DFT results

amorphous SiO2 with 4.1 OH per nm², reaction MoOF4 → MoOF3* + F* at a full inhibitor layer of acetic acid (bound by AcOH + OH* → C2H3O2* + H2O; 3.4 per nm²), 1.45 nm² cell, gas at 10 Pa by transition-state theory on r²SCAN+rVV10 (remark: not checked against measurements; one patch of a glass that a learned potential made; the product can fall back, so it assumes a further step that takes 1 s; the slab has a lower form; with estimated vibrations) -> log10 of the net rate per site in s⁻¹ at 250 °C, ignoring competing reactions -17.4, log10 of the net rate per site in s⁻¹ at 400 °C, ignoring competing reactions -16.7, log10 of the net rate per site in s⁻¹ at 550 °C, ignoring competing reactions -16.2